First-principles data

r2SCAN+rVV10 predicts that the band of the symmetric Si-C stretch of CH3 bonded to Si (one mode per cell) at the reacting site after the step O-H* + SiMe3(NEt2) → O-SiMe2(NEt2)* + CH4 on α-cristobalite SiO2(101) with 4.9 single silanols per nm² (1.6 nm² cell) (remark: such values missed their lab check in r2SCAN+rVV10; the product may have lower forms; less sure, as it couples to atoms that were held) has a harmonic wavenumber of 606 cm-1. r2SCAN on r2SCAN+rVV10 geometries gives an O atom (bonded to C; accepting 2 H bonds from O) of intact adsorbed hexafluoroacetylacetone (enol) on HfO2(-111) (monoclinic, hydroxylated, 2.3 terminal OH + 2.3 bridging OH + 2.3 H2O per nm²) (θ = 0.76 nm⁻²) (remark: at best metastable, as a reacted form is lower; a bond of the surface opens) a Bader charge of O (ground state) of -1.21 e, a Bader charge of O (with the core hole, counting its charge) of -0.71 e and an adsorbate's gain of Bader electrons with the core hole (which overstates the charge transfer) of 0.22.